Simulation summary

orthorhombic Ir1 Re3 Ta4 (Pmmm, No. 47); GGA-PBEsol; transverse speed of sound in a polycrystal 2.562 km/s; elastic Debye temperature 339.3 K
tetragonal Cl4 Cs2 F2 Ge1 (1 0 0) (I4/mmm, No. 139), 14.0 Å film; HSE06 hybrid DFT; calculated band gap 4.71 eV
MgSiO3 post-perovskite (Cmcm), Cr substituting for Mg, 1 in 12; PBEsol+DMFT; largest lasting moment of a d shell in the paramagnet 3.878 μB; largest instantaneous moment of a d shell 3.922 μB
orthorhombic CaSc2O4 (calcium scandate) (Cmcm, No. 63), In_Ca defect, 1 in 6; r2SCAN meta-GGA; lattice constant a 3.096 Å; lattice constant b 10.26 Å; lattice constant c 10.35 Å; mean distance from the doped site to its 6 nearest neighbours 2.281 Å; change in volume per atom -0.799 %
ZnMg3S4 (Fmm2); r2SCAN meta-GGA; hole mass (harmonic mean over directions) 0.645 m_e
monoclinic In1 Rh2 Y2 (C2/m, No. 12), La_Y defect, 1 in 12; GGA-PBEsol (remark: doubtful: it relaxed to a cell whose proportions differ from the given one's by over 8%); density of states within about 0.4 eV of the Fermi level 0.653 states/eV per atom
RuPt (P4/mmm); r2SCAN meta-GGA; density of states within about 0.4 eV of the Fermi level 1.302 states/eV per atom
hexagonal Al3 Cu1 Ti2 (10-10) (P6_3/mmc, No. 194), 4.4 Å film; HSE06 hybrid DFT; work function 4.06 eV
kesterite CZTSe (I-4, No. 82); HSE06 hybrid DFT (remark: doubtful); calculated widest gap near the Fermi level 0.795 eV; vs observed: band gap = 1.0 eV (kesterite, approximate value)
cubic Fe1 Ru1 Sc1 Ta1 (F-43m, No. 216), Nb_Ta defect, 1 in 8; OFR2 (remark: doubtful); density of states within about 0.4 eV of the Fermi level 0.380 states/eV per atom
tetragonal In1 Ir1 Y2 (1 1 0) (P4/mmm, No. 123), 7.3 Å film; BEEF-vdW (remark: doubtful: it includes the strain energy of another functional's geometry); surface energy 1.08 J/m2
monoclinic ordered GaP0.8Sb0.2 (0 1 0) (Cm, No. 8), 7.9 Å film; GGA-PBEsol; electron affinity 4.17 eV
trigonal Ba3 Mn1 O9 Sn2 (P-3m1, No. 164); r2SCAN+rVV10; largest spin moment on one atom 2.647 μB
monoclinic S6 Se2 Sn3 V1 (Cm, No. 8), Cu_i^{0} defect, 24-atom cell, from the pure elements; PET-OMat-S (machine-learned potential); defect formation energy -0.84 eV
LiYbPb, (11-20) film, about 10 Å thick; r2SCAN meta-GGA (remark: doubtful); density of states within about 0.2 eV of the Fermi level 4.620 states/eV per atom
tetragonal As1 Fe1 Ni5 (P4/mmm, No. 123); PBEsol+DMFT; calculated band gap 0.00 eV
SrRh2SiAs (I4mm); r2SCAN meta-GGA; energy of formation -0.95 eV/atom
tetragonal Br4 Cs2 I2 Tc1 (1 0 0) (I4/mmm, No. 139), 3.9 Å film; HSE06 hybrid DFT; calculated band gap 0.00 eV
trigonal ordered Cs1.5Rb0.5KBi (P3m1, No. 156), V_Bi^{0} defect (next to 5 Cs, 3 K and 3 Rb), 32-atom cell; r2SCAN meta-GGA; mean outward shift of the defect site's first shell of neighbours 0.164 Å; largest shift of a host atom 0.352 Å
rhombohedral Ba1 Cu1 Pd1 Si1 (11-20) (R3m, No. 160), 8.4 Å film; MS1 (remark: doubtful: it includes the strain energy of another functional's geometry); surface energy 0.85 J/m2
tetragonal As1 Au5 Mg1 (P4/mmm, No. 123), Zn_Au defect (10-fold site), 1 in 20; r2SCAN+rVV10; density of states within about 0.4 eV of the Fermi level 0.339 states/eV per atom
orthorhombic ordered YGa0.75Al0.25 (Pmm2, No. 25), V_Y^{0} defect (next to 2 Al and 5 Ga), 32-atom cell; r2SCAN+SOC (remark: doubtful: the average over energy may be far from the value at the Fermi level itself, and can even change the other way); density of states within about 0.4 eV of the Fermi level 0.720 states/eV per atom
monoclinic Ni3 Pd1 (0 1 0) (C2/m, No. 12), 7.7 Å film; GGA-PBEsol; surface energy 2.34 J/m2
monoclinic Pb4 Se5 Sn1 (1 1 0) (C2/m, No. 12), 8.1 Å film; HISS+SOC (remark: doubtful: it includes the strain energy of another functional's geometry); surface energy 0.28 J/m2
tetragonal Ca5 Mg4 Y1 (1 0 1) (P4/mmm, No. 123), 15.2 Å film; vdW-DF3-opt1; density of states within about 0.2 eV of the Fermi level 1.252 states/eV per atom
triclinic C3 Nb2 Ti2 (P-1, No. 2), Nb_Ti^{0} defect, 28-atom cell, from the pure elements; GGA-PBEsol; defect formation energy 0.31 eV
Ca5Bi3O (Fmmm); r2SCAN meta-GGA; density of states within about 0.4 eV of the Fermi level 0.232 states/eV per atom
rhombohedral ordered Sn0.5Ge0.5Se0.5Te0.5 (11-20) (R3m, No. 160), 8.4 Å film; MACE-MPA-0 (machine-learned potential); surface energy 0.22 J/m2
Mg3BN3 (P4/mmm), C substituting for B, 1 in 8; PET-OMat-S (machine-learned potential); substitution energy 2.22 eV
orthorhombic InBi (indium bismuthide) (Pmmn, No. 59), (0 1 0) face, 14.1 Å film; r2SCAN meta-GGA; work function 3.97 eV
orthorhombic Ba1 Er2 Ni1 O5 (1 0 0) (Immm, No. 71), 3.7 Å film; r2SCAN+SOC; ionization energy 3.92 eV
monoclinic As1 Ga4 N1 P2 (Cm, No. 8), S_P defect (site 2 of 4), 1 in 12; GGA-PBEsol; substitution energy 0.19 eV